Calculated properties

The Sc_Al–Ge_Al complex in 2H-AlN (most stable geometry for each charge state) was studied in DD-r²SCAN (remark: not checked against measurements), where its V_rel (q = +1, E_F = VBM) equals 7.5 Å³, its charge-state +1 relaxation volume, Fermi level pinned to the conduction band edge equals 14.5 Å³, its dE_f/dε_∥ ((001) biaxial strain, tension positive, charge state +1, E_F = E_VBM) equals -92 meV/%, its lowest slope of formation energy vs. tensile strain among defect orientations, uniaxial stress along [100], charge +1, Fermi level at the valence band maximum equals -42 meV/% and its maximum strain derivative of the defect formation energy over orientations, uniaxial tension along [100], charge state +1, Fermi level at the VBM equals -27 meV/%.
Within DD-r²SCAN, the Al_Si–Al_Si complex in beta-CSi (most stable geometry for each charge state) (remark: not checked against measurements) is found to have a relaxation volume ΔV_rel of the 0 charge state of 7.3 Å³, a biaxial strain coefficient of the defect formation energy ((001) plane, tensile positive), lowest value over all orientations, charge state 0 of -165 meV/%, a maximum dE_f/dε over defect orientations for biaxial tensile strain in the (001) plane, charge state 0 of -101 meV/%, a strain derivative of the defect formation energy for uniaxial stress along [110] (tensile strain positive), charge state 0, minimum over defect orientations of -121 meV/% and a strain derivative of the defect formation energy for uniaxial stress along [110] (tensile strain positive), charge state 0, maximum over defect orientations of 14 meV/%.
He trapped at a vacancy of Si in Ti5Si3 (P63/mcm) (He next to 2 Ti) was studied in DFT (r2SCAN) (remark: rough, from a coarse k-mesh), where its V_rel equals -0.5 Å³.
Within DD-r²SCAN, the V_Ga–Mn_Ga complex in wurtzite GaN (most stable geometry for each charge state) (remark: the spin is unsure; not checked against measurements) is found to have a V_rel (q = -1, E_F = VBM) of 2.6 Å³, a charge-state -1 relaxation volume, Fermi level pinned to the conduction band edge of -3.4 Å³, a dE_f/dε_∥ ((001) biaxial strain, tension positive, charge state -1, E_F = E_VBM) of -112 meV/%, a lowest slope of formation energy vs. tensile strain among defect orientations, uniaxial stress along [100], charge -1, Fermi level at the valence band maximum of -66 meV/% and a maximum strain derivative of the defect formation energy over orientations, uniaxial tension along [100], charge state -1, Fermi level at the VBM of -23 meV/%.
Fe on Ga's site next to S on O's site in β-Ga2O3 (C2/m) (in its lowest form at each charge) was studied in hybrid DFT (HSE06) (remark: not checked against measurements), where its V_rel (q = +2, E_F = VBM) equals 12.2 Å³ and its charge-state +2 relaxation volume, Fermi level pinned to the conduction band edge equals 27.0 Å³.
The S_Si–S_Si complex in Si-I (most stable geometry for each charge state) was studied in DFT (r2SCAN), where its V_rel (q = +2, E_F = VBM) equals 1.3 Å³, its charge-state +2 relaxation volume, Fermi level pinned to the conduction band edge equals -4.3 Å³, its dE_f/dε_∥ ((001) biaxial strain, tension positive, charge state +2, E_F = E_VBM) equals -10 meV/%, its lowest slope of formation energy vs. tensile strain among defect orientations, uniaxial stress along [110], charge +2, Fermi level at the valence band maximum equals -73 meV/% and its maximum strain derivative of the defect formation energy over orientations, uniaxial tension along [110], charge state +2, Fermi level at the VBM equals 63 meV/%.
Within DFT (r2SCAN), the Cᵢ defect in zinc-blende AsGa (most stable geometry for each charge state) (remark: the spin is unsure) is found to have a relaxation volume ΔV_rel of the 0 charge state of 14.4 Å³, a biaxial strain coefficient of the defect formation energy ((001) plane, tensile positive), lowest value over all orientations, charge state 0 of -131 meV/%, a maximum dE_f/dε over defect orientations for biaxial tensile strain in the (001) plane, charge state 0 of 37 meV/%, a strain derivative of the defect formation energy for uniaxial stress along [110] (tensile strain positive), charge state 0, minimum over defect orientations of -64 meV/% and a strain derivative of the defect formation energy for uniaxial stress along [110] (tensile strain positive), charge state 0, maximum over defect orientations of 58 meV/%.
Within DD-r²SCAN, the Sr_Hf–F_O complex in ordered Hf₀.₅Zr₀.₅O₂ (Pc) (chemically ordered alloy, most stable configuration at every charge state) (remark: not checked against measurements) is found to have a V_rel (q = -1, E_F = VBM) of 13.2 Å³, a charge-state -1 relaxation volume, Fermi level pinned to the conduction band edge of 11.1 Å³, a dE_f/dε_∥ ((001) biaxial strain, tension positive, charge state -1, E_F = E_VBM) of -232 meV/% and a dE_f/dε (uniaxial stress ∥ [100], tensile ε > 0, q = -1, E_F = E_VBM) of -54 meV/%.
The Ni_Sn defect in tetragonal rutile O₂Sn (most stable geometry for each charge state) was studied in DD-r²SCAN (remark: not checked against measurements), where its relaxation volume ΔV_rel of the 0 charge state equals -10.5 Å³, its slope of the defect formation energy versus biaxial strain in the (001) plane (tensile positive) for charge state 0 equals 156 meV/% and its dE_f/dε (uniaxial stress ∥ [100], tensile ε > 0, q = 0) equals 31 meV/%.
Within DD-r²SCAN, the Mg_Al–Ca_Al complex in alpha-Al₂O₃ (R3̄c) (most stable geometry for each charge state) (remark: not checked against measurements) is found to have a V_rel (q = -1, E_F = VBM) of 16.1 Å³ and a charge-state -1 relaxation volume, Fermi level pinned to the conduction band edge of 8.1 Å³.
The V_O–Sr_Zr complex in monoclinic O₂Zr (most stable geometry for each charge state) was studied in hybrid DFT (HSE06) (remark: not checked against measurements), where its V_rel (q = -2, E_F = VBM) equals 9.3 Å³, its charge-state -2 relaxation volume, Fermi level pinned to the conduction band edge equals 10.4 Å³, its dE_f/dε_∥ ((001) biaxial strain, tension positive, charge state -2, E_F = E_VBM) equals -270 meV/% and its dE_f/dε (uniaxial stress ∥ [100], tensile ε > 0, q = -2, E_F = E_VBM) equals -108 meV/%.
Mg on Sc's site next to interstitial H in cubic Sc2O3 (Ia-3) (in its lowest form at each charge) was studied in hybrid DFT (HSE06) (remark: not checked against measurements), where its relaxation volume ΔV_rel of the 0 charge state equals 0.0 Å³, its biaxial strain coefficient of the defect formation energy ((001) plane, tensile positive), lowest value over all orientations, charge state 0 equals -30 meV/%, its maximum dE_f/dε over defect orientations for biaxial tensile strain in the (001) plane, charge state 0 equals 45 meV/%, its strain derivative of the defect formation energy for uniaxial stress along [110] (tensile strain positive), charge state 0, minimum over defect orientations equals -17 meV/% and its strain derivative of the defect formation energy for uniaxial stress along [110] (tensile strain positive), charge state 0, maximum over defect orientations equals 36 meV/%.